Calculated properties

When ZnPt2Zr (Fm-3m, cubic) is calculated with HSEsol, the calculated energy gap is 0.00 eV.

When GaFe2Y2 (Immm, orthorhombic) is calculated with DFT (PBEsol), the lowest zone-center optical phonon frequency (negative if imaginary) is 99.77 1/cm.

We ran DFT (PBEsol) on IrCdRbH6 (F-43m, cubic) and found that its mean atomic volume is 11.4 Å3/atom.

We ran DFT (r2SCAN) on Fe3PbGe2 (P-6m2) (on the lattice of Fe3Sn2Pb) and found that its calculated energy gap is 0.00 eV.

When Ir3Mn (P4/mmm, tetragonal) (+0.75% (110) biaxial strain) is calculated with DFT (PBEsol) (remark: not the ground state), the unit cell dimension a is 3.778 Å, the unit cell dimension c is 3.805 Å, the mass density is 19.31 g/cc, the average nearest-neighbour interatomic distance is 2.657 Å, the distance from manganese to the closest atom in its first coordination shell is 2.657 Å and the first-shell Mn bond distance (max.) is 2.686 Å.

We ran DFT (r2SCAN) on GaHg2KSe4 (I-4, tetragonal) and found that its calculated energy gap is 0.41 eV.

We ran SOGGA11-X on BeTe (P4_2/mnm, tetragonal) and found that its strong optical absorption onset E_onset at 10 μm⁻¹ is 5.898 eV, its R at 589 nm is 16.48 %, its n at 589 nm is 2.366, its extinction coefficient k at 589 nm is 0.000, its n at 193 nm is 4.293 and its extinction coefficient k at 193 nm is 0.974. In the lab, BeTe (F-43m) shows a refractive index of 2.65 (at 589 nm).

When Sc2SrS4 (I422, tetragonal) is calculated with r2SCAN+D3(BJ)-ATM, the effective mass of electrons is 0.87 m_e.